Within r²SCAN, InScZnO4 in R3m (+2% biaxial strain in the (0001) plane) is found to have a CBM effective mass of 0.28 m₀.